Calculated properties

rhombohedral Bi6WO12 [R-3, #148], for T = 300 K by r2SCAN+rVV10 -> frequency below which phonons contribute 50% of κ_L in 100 nm grains 41 cm-1, frequency below which phonons contribute 90% of κ_L in 100 nm grains 231 cm-1